Computed values

According to DFT-r2SCAN, ScMg2Ni (Cmcm) has a mean Bader effective charge QB of Sc of 1.30 e and a mean Bader effective charge QB of Ni of -3.36 e. According to DFT-r2SCAN, SrPd4Au2 (I4/mmm) has a mean Bader effective charge QB of Sr of 1.40 e, a mean Bader effective charge QB of Pd of -0.22 e and a mean Bader effective charge QB of Au of -0.26 e.